Calculated properties

| compound | case | method | remark | dissociation energy at 0 K [eV] |
|---|---|---|---|---|
| neutral loss of I from rearranged gaseous SbI3⁺ yielding the fragment ion SbI2⁺ | - | ωB97M-V//ωB97X-D3(BJ) | not checked against measurements | 0.86 |
| gas-phase dissociation AlMe2(dmae)⁺ → AlMe(dmae) + CH3⁺ | dmae: 2-dimethylaminoethoxo | ωB97M-V//ωB97X-D3(BJ) | not checked against measurements | 5.56 |
| gas-phase dissociation MoMeCl3⁻ → MoCl3 + CH3⁻ | - | ωB97M-V//ωB97X-D3(BJ) | not checked against measurements | 4.61 |
| gas-phase fragmentation of the ReO3(OH)⁻ anion to ReO3⁻ and neutral OH | - | ωB97M-V//ωB97X-D3(BJ) | not checked against measurements | 2.60 |
| gas-phase elimination of atomic oxygen from SnOCl2⁺ yielding SnCl2⁺ | - | ωB97M-V//ωB97X-D3(BJ) | not checked against measurements | 2.34 |
| dissociation of rearranged LaH3⁺ into LaH2 and H⁺ in the gas phase | - | ωB97M-V//ωB97X-D3(BJ) | not checked against measurements | 9.86 |
| gas-phase dissociation Ru(CO)3(NMe3)⁻ → Ru(CO)3⁻ + NMe3 | - | ωB97M-V//ωB97X-D3(BJ) | not checked against measurements | 0.52 |
| gas-phase dissociation GaF3(SMe2)⁺ (in loosely held pieces) → GaF2(SMe2) + F⁺ | - | ωB97M-V//ωB97X-D3(BJ) | not checked against measurements | 13.35 |
| bond cleavage in gaseous NbF2⁻ yielding NbF⁻ and a neutral F atom | - | ωB97M-V//ωB97X-D3(BJ) | not checked against measurements; a ground state's spin is unsure | 6.77 |
| gas-phase dissociation AlMe2(CH2tBu)⁻ → AlMe2 + CH2tBu⁻ | - | ωB97M-V//ωB97X-D3(BJ) | not checked against measurements; the ion is at best metastable | 3.24 |
| gas-phase dissociation SiCl3(StBu)⁻ (in loosely held pieces) → SiCl3⁻ + StBu | - | ωB97M-V//ωB97X-D3(BJ) | not checked against measurements | 1.87 |
| SnCl2I⁺ → Cl⁺ + SnClI in the gas phase | - | ωB97M-V//ωB97X-D3(BJ) | not checked against measurements | 6.70 |
| gas-phase fragmentation of the Mn(CO)5⁻ anion to Mn(CO)4⁻ and neutral CO | - | ωB97M-V//ωB97X-D3(BJ) | not checked against measurements; the double hybrid and the other functionals disagree | 2.00 |
| CF2BrI⁺ → Br⁺ + CF2I in the gas phase | - | ωB97M-V//ωB97X-D3(BJ) | not checked against measurements | 4.45 |
| cleavage of free GaBr3(C2H4)⁺ into GaBr3 and C2H4 with the charge remaining on GaBr3 | - | ωB97M-V//ωB97X-D3(BJ) | not checked against measurements | 1.17 |
| gas-phase dissociation Hf(NHMe)(OMe)3⁻ → Hf(NHMe)(OMe)2 + OCH3⁻ | - | ωB97M-V//ωB97X-D3(BJ) | not checked against measurements; the ion is at best metastable | 2.99 |
| gas-phase dissociation TeCl(OiPr)⁻ → Te(OiPr)⁻ + Cl | - | ωB97M-V//ωB97X-D3(BJ) | not checked against measurements | 2.81 |
| dissociation of SnFI2⁻ into SnFI and I⁻ in the gas phase | - | ωB97M-V//ωB97X-D3(BJ) | not checked against measurements | 1.79 |
| dissociation of Ge2H4⁻ into GeH2GeH and H⁻ in the gas phase | parent molecule: digermene | ωB97M-V//ωB97X-D3(BJ) | not checked against measurements | 3.55 |
| the gas-phase dissociation MoOCl(OtBu)⁻ → MoO(OtBu)⁻ + Cl | - | ωB97M-V//ωB97X-D3(BJ) | not checked against measurements | 4.92 |
| reaction PtF⁺(g) → Pt⁺(g) + F(g) | - | ωB97M-V//ωB97X-D3(BJ) | not checked against measurements; includes a large, rough spin-orbit shift; a ground state's spin is unsure | 2.41 |
| gas-phase dissociation ZrCpBr3⁻ → ZrCpBr2⁻ + Br | - | ωB97M-V//ωB97X-D3(BJ) | not checked against measurements; a ground state's spin is unsure | 4.24 |
| bond cleavage in gaseous CBrI2⁻ yielding CI2⁻ and a neutral Br atom | - | ωB97M-V//ωB97X-D3(BJ) | not checked against measurements | 2.59 |
| dissociation of HNSi⁻ into SiN and H⁻ in the gas phase | parent molecule: iminosilylene | ωB97M-V//ωB97X-D3(BJ) | not checked against measurements; more diffuse functions might bind the anion more; the ion is at best metastable | 4.39 |
| gas-phase dissociation HfCl(NMe2)2⁻ → HfCl(NMe2)⁻ + NMe2 | - | ωB97M-V//ωB97X-D3(BJ) | not checked against measurements | 3.70 |
| unimolecular decomposition of the isolated Ru(CO)2(NH3) cation to Ru(CO)2 + NH3⁺ | - | ωB97M-V//ωB97X-D3(BJ) | not checked against measurements; unsure, as CCSD(T) disagrees | 5.10 |
| dissociation of TeF5⁻ into TeF4 and F⁻ in the gas phase | - | ωB97M-V//ωB97X-D3(BJ) | not checked against measurements | 3.61 |
| gas-phase dissociation AlMe3(OH2)⁺ → AlMe2(OH2)⁺ + CH3 | - | ωB97M-V//ωB97X-D3(BJ) | not checked against measurements | 0.53 |
| gas-phase dissociation TeH(OMe)⁻ → Te(OMe) + H⁻ | - | ωB97M-V//ωB97X-D3(BJ) | not checked against measurements | 2.56 |
| gas-phase dissociation MoO2(OMe)2⁺ → MoO2(OMe)⁺ + OCH3 | - | ωB97M-V//ωB97X-D3(BJ) | not checked against measurements | 2.54 |
| gas-phase dissociation MoCl(OEt)⁻ → MoCl + OEt⁻ | - | ωB97M-V//ωB97X-D3(BJ) | not checked against measurements | 3.37 |
| the gas-phase dissociation AsPhCl2⁺ → AsPhCl + Cl⁺ | - | ωB97M-V//ωB97X-D3(BJ) | not checked against measurements | 7.11 |